AuBa<sub>5</sub>Rh<sub>2</sub> [Fmmm, orthorhombic], point defect v<sub>Rh</sub><sup>0</sup> (site 2 of 2), 32-atom cell, μ<sub>i</sub> = μ<sub>i</sub>(pure element); PET-OMAD-S (machine-learned potential); E<sub>form</sub> 0.6 eV
Al<sub>5</sub>PdY [P4/mmm, tetragonal], point defect v<sub>Pd</sub><sup>0</sup>, 28-atom cell, μ<sub>i</sub> = μ<sub>i</sub>(pure element); mBEEF (remark: doubtful: it includes the strain energy of another functional's geometry); E<sub>form</sub> 3.4 eV